{"formula": "triclinic Hf2NbV5S12", "sg": "P1, triclinic", "xc": "PBEsol", "lowest optical phonon at the zone centre (negative if imaginary) [cm⁻¹]": 68.06}
{"formula": "CrP", "sg": "Cmcm", "xc": "HSE06", "density of states within about 0.2 eV of the Fermi level [states/eV per atom]": 0.584, "mean Fermi velocity [10⁵ m/s]": 3.571}
{"formula": "monoclinic ordered Cs0.4Li0.6At", "sg": "C2/m, monoclinic", "case": "+1.2% biaxial strain in the (100) plane", "xc": "HSE06", "lattice constant a [Å]": 17.10, "lattice constant b [Å]": 4.922, "lattice constant c [Å]": 11.46, "density [g/cm³]": 5.093, "mean distance to the nearest neighbour [Å]": 3.095, "shortest distance from At to its first shell of neighbours [Å]": 2.807}
{"formula": "orthorhombic RhAsTe", "sg": "Pca21, orthorhombic", "xc": "HSE06", "calculated band gap [eV]": 0.91}
{"formula": "ilmenite-type ZnSiO3", "sg": "R-3, rhombohedral", "xc": "BEEF-vdW", "calculated smallest direct gap [eV]": 3.840}
{"formula": "TiPd2", "sg": "I4/mmm", "xc": "WC", "lowest optical phonon at the zone centre (negative if imaginary) [cm⁻¹]": 137.1}
{"formula": "Zn6Te5S", "sg": "Cm", "case": "-1% biaxial strain in the (001) plane", "xc": "r²SCAN+D3(BJ)", "longest distance from Te to its first shell of neighbours [Å]": 2.829, "strain normal to the (001) plane [%]": 0.649}
{"formula": "cubic NiCuTe", "sg": "F-43m, cubic", "xc": "SevenNet-l3i5 (machine-learned potential)", "formation energy [eV per atom]": -0.08}
{"formula": "rhombohedral SrPbF4", "sg": "R-3m, rhombohedral", "case": "on the lattice of SrCaF4", "xc": "HSE12", "calculated smallest direct gap [eV]": 6.599}
{"formula": "rhombohedral Hf2GaC", "sg": "R-3m, rhombohedral", "xc": "PBEsol", "remark": "without LO-TO splitting", "highest zone-center phonon [cm⁻¹]": 606}
{"formula": "tetragonal Mg2YSi2", "sg": "P4/mmm, tetragonal", "case": "+1.6% biaxial strain in the (001) plane", "xc": "PET-OMAD-S (machine-learned potential)", "energy relative to the unstrained cell [meV/atom]": 4.831, "mean in-plane stress, positive in tension [GPa]": 2.361}
{"formula": "orthorhombic ordered Cd0.75Hg0.25S", "sg": "Cmmm, orthorhombic", "xc": "r2SCAN", "volume [Å³ per atom]": 20.6}